Computed values

HfIr2 (space group Cmmm), spin-orbit: if heavy by the bands' velocities (r2SCAN, with PBEsol's spin-orbit correction) → unscreened free-carrier plasma energy (r2SCAN meta-GGA, any SOC correction included) 4.80 eV
BeSc6Te2 (space group P-62m) by the bands' velocities (r2SCAN, with PBEsol's spin-orbit correction) → unscreened free-carrier plasma energy (r2SCAN meta-GGA, any SOC correction included) 2.33 eV
Sc3SnO (space group P4/mbm) by the bands' velocities (r2SCAN, with PBEsol's spin-orbit correction) → unscreened free-carrier plasma energy (r2SCAN meta-GGA, any SOC correction included) 2.34 eV
SnZrGe (space group Cmcm) by the bands' velocities (r2SCAN, with PBEsol's spin-orbit correction) → unscreened free-carrier plasma energy (r2SCAN meta-GGA, any SOC correction included) 3.39 eV
SnZr2Si3 (space group Pmmn) by the bands' velocities (r2SCAN, with PBEsol's spin-orbit correction) → unscreened free-carrier plasma energy (r2SCAN meta-GGA, any SOC correction included) 3.32 eV
Y4ThN5 (space group I4/m) by the bands' velocities (r2SCAN, with PBEsol's spin-orbit correction) → unscreened free-carrier plasma energy (r2SCAN meta-GGA, any SOC correction included) 4.08 eV
Pt7Li (space group Fm-3m) by the bands' velocities (r2SCAN, with PBEsol's spin-orbit correction) → unscreened free-carrier plasma energy (r2SCAN meta-GGA, any SOC correction included) 5.83 eV
NaCl-type lanthanum monotelluride by the bands' velocities (r2SCAN, with PBEsol's spin-orbit correction) → unscreened free-carrier plasma energy (r2SCAN meta-GGA, any SOC correction included) 4.93 eV
Pb2Rh (space group I4/mcm) by the bands' velocities (r2SCAN, with PBEsol's spin-orbit correction) → unscreened free-carrier plasma energy (r2SCAN meta-GGA, any SOC correction included) 3.70 eV
SnGaSr (space group P63/mmc) by the bands' velocities (r2SCAN, with PBEsol's spin-orbit correction) → unscreened free-carrier plasma energy (r2SCAN meta-GGA, any SOC correction included) 1.89 eV
TaPd (space group P4/nmm) by the bands' velocities (r2SCAN, with PBEsol's spin-orbit correction) → unscreened free-carrier plasma energy (r2SCAN meta-GGA, any SOC correction included) 4.84 eV
Sc2GaSn3 (space group Amm2), spin-orbit: if heavy by the bands' velocities (r2SCAN, with PBEsol's spin-orbit correction) → unscreened free-carrier plasma energy (r2SCAN meta-GGA, any SOC correction included) 5.03 eV